Calculated properties

crystal	symmetry	case	theory	remark	average lattice thermal conductivity at 100 K from the Boltzmann transport equation with r2SCAN+U [W/m-K]	r2SCAN+U BTE phonon thermal conductivity κph in the direction of poorest heat conduction at 100 K [W/m-K]	r2SCAN+U Boltzmann-transport phonon thermal conductivity anisotropy factor (highest/lowest direction) at T = 100 K
K₄Fe(P₃O₉)₂·4H₂O	P1̄, No. 2	temperature: 100	Boltzmann equation in r2SCAN+U	without scattering by spins	1.50	1.16	1.50